Crystal & Symmetry & System & Method & Remark & Result \\
\hline
monoclinic Ag$_2$InGaTe$_2$Se$_2$ & C2 & - & DD-RSH-CAM with spin-orbit coupling & - & theoretical band gap 1.27 eV \\
orthorhombic Ca$_2$Zn$_5$Si & Cmcm & - & r²SCAN & - & density 4.76 g/cm³; energy above competing phases 43 meV/atom; cohesive energy 2.35 eV/atom; states at Fermi level 0.52 per eV per atom \\
monoclinic LaGeS$_3$ & P2$_1$/c & - & r2SCAN+rVV10, without spin-orbit coupling, averaged at 300 K, over all directions & - & mean hole mass 1.16 mₑ \\
monoclinic Ca$_2$PtCu & P2$_1$/m & (20$\bar{1}$) face & r²SCAN & - & surface energy 0.71 J/m² \\
monoclinic Bi$_2$AsS$_2$ & C2/m & - & r2SCAN+D4 & - & elongation of the equilibrium shape 1.02; flatness of the equilibrium shape 1.79; share of the equilibrium shape on its main form of face 40 %; mean surface energy of the equilibrium shape 0.45 J/m²; formation energy of a 5 nm particle -0.196 eV per atom; sphericity of the equilibrium shape 0.86 \\
6H-Ba$_3$CoSb$_2$O$_9$ & - & V$_{\mathrm{O}}^{0}$ & r2SCAN+U & - & change of the net moment by a vacancy 0.00 μB \\
trigonal BiInTeO$_6$ & P$\bar{3}$1c & - & HSE & - & complexity factor of the electrons in HSE06 1; electron mass in HSE06, in the lightest direction 0.47 mₑ; electron mass in HSE06, in the heaviest direction 0.57 mₑ; least vertical distance from the electrons' band to the next, near its edge, in HSE06 1.1 eV; assured complexity factor of the electrons in HSE06 1; assured density-of-states mass of the electrons in HSE06 0.49 mₑ \\
monoclinic Fe$_8$Co$_2$Ga & C2/m & (110) face & r²SCAN & - & work function 3.84 eV \\
monoclinic Zr$_2$SeS$_2$ & C2/m & (001) face & r²SCAN & - & work function 3.22 eV \\
tetragonal WMoSi$_4$ & P4/mmm & - & r²SCAN & - & net moment 0.00 μB per atom \\
AcB6 & Pm-3m & (211) surface & r²SCAN & - & work function 3.70 eV \\
orthorhombic Ti$_6$Ge$_5$ & Ibam & - & r2SCAN, quasi-harmonic to first order & - & thermal expansion along c at 300 K by r2SCAN 15.8 10⁻⁶/K \\
monoclinic Ag$_2$In$_2$Se$_3$S & C2 & Cd$_{\mathrm{In}}$ & a hydrogen-like model (on r2SCAN+rVV10's band mass) & a hydrogen-like estimate & defect's acceptor level, above the valence-band top 0.04 eV; defect's deepest level, from the nearer band edge 0.04 eV \\
Ta3NbCo2 & Imma & - & r²SCAN & - & theoretical band gap 0.00 eV \\
monoclinic Be$_2$GeSiN$_4$ & Pc & - & HSE06 with spin-orbit coupling where it matters, at 300 K & - & density-of-states mass of the electrons in HSE06 0.87 mₑ \\
tetragonal OsBe$_{15}$Sn$_{16}$As$_{32}$ & P$\bar{4}$ & - & r²SCAN & - & volume 22.4 Å³ per atom \\